First-principles data

[HSE06] orthorhombic BPdPt in Pmn21: electronic DOS in a window of about ±0.4 eV centered on the Fermi energy = 0.199 states/eV per atom
[PBEsol] monoclinic Bi2O7Zn2 in C2/m: electronic DOS in a window of about ±0.4 eV centered on the Fermi energy = 0.386 states/eV per atom